First-principles data

| Crystal | Symmetry | System | Theory | γ_surf [J/m2] |
|---|---|---|---|---|
| Ga2CrMoO6 | C2/c | (001) surface, ending in 3 O over Ga | r2SCAN+U | 1.72 |